DFT results

the reaction Rh(cyclo[C(CHCH3)CHCHCHCH])(chd)* → Rh(chd)* + cyclo[C(CHCH3)CHCHCHCH]* on Rh(100), chd: 1,3-cyclohexadiene | RPBE//rev-vdW-DF2 (remark: a bond is so stretched that an adsorbate may be little more than its pieces; an adsorbate's ring lies on the surface, and has nearly left its metal; the barrier may be far too high, as the path may not begin at the reactant's lowest pose; the path may not begin at the reactant's pose; DFT didn't follow the whole path) | activation barrier from the adsorbed reactant: 0.41 eV